According to r²SCAN, KAgNb2O6 (space group R3) has a net spin moment of 0.00 μB per atom. At the r²SCAN level, Na6ZnO4 (space group P63mc) shows a theoretical band gap of 2.21 eV. According to GGA-PBEsol, CsFe2As2 (space group No. 139) has a net spin moment of 0.00 μB per atom. At the r²SCAN level, LuScRu2 (space group No. 225) shows a volume per atom of 17.3 Å³/atom. At the r2SCAN+rVV10 level, Tl3TaSe4 (space group I-43m) shows a pressure dependence of the mean index of refraction d⟨n⟩/dP of 65.16 10⁻³ per GPa, a largest longitudinal-mode acousto-optic figure of merit of 235.7 10⁻¹⁵ s³/kg and a largest Brillouin scattering figure of merit n⁷p²/ρv of 1744.8 10⁻⁹ m² s/kg. At the r2SCAN+rVV10 level, In3AlSe4 (space group R3m) shows a net spin moment of 0.00 μB per atom. At the r²SCAN level, BaIr2BP (space group No. 129) shows a r2SCAN logarithmically averaged phonon energy ħω_log of 18.0 meV, a r2SCAN London penetration depth λL in the clean limit of 75 nm, a r2SCAN superconducting coherence length in the clean limit of 98 nm, a Fermi-surface variation of the superconducting energy gap Δ calculated with r2SCAN of 46 % and an electron–phonon coupling constant times mean square phonon energy in r2SCAN of 463 meV². According to GGA-PBEsol, Os2AlSi (space group No. 225) has a minimum eigenvalue of the electron-phonon resistivity tensor ρe-ph at room temperature of 8.98 μΩ cm, a ρ_max/ρ_min over crystal directions of 1.00 and an electrical resistivity of a square nanowire 8 nm wide at room temperature of 17.0 μΩ cm.